Simulation summary

With r2SCAN+SOC, we obtain for cubic CrCaF6 (space group Fm-3m) a magnetic moment of 0.2 μB/atom.
Calculations on orthorhombic Na2SiSe3 (space group Cmc21) with hybrid DFT (HSE06) yield a calculated smallest direct gap of 3.434 eV and a hole mass (harmonic mean over directions) of 0.999 m_e.
Calculations on VNi5 (space group Cmmm) (-1.5% uniaxial strain along [001]) with DFT (r2SCAN) yield a lattice constant a of 3.522 Å, a lattice constant b of 10.47 Å, a lattice constant c of 3.480 Å, a density of 8.913 g/cm³, a mean distance to the nearest neighbour of 2.451 Å and a shortest distance from Ni to its first shell of neighbours of 2.440 Å.
With DFT (r2SCAN), we obtain for Ba2Pd4As3Sb (space group P-4m2) a lattice constant a of 4.589 Å, a lattice constant c of 10.43 Å, a density of 7.914 g/cm³ and a mean distance to the nearest neighbour of 2.780 Å.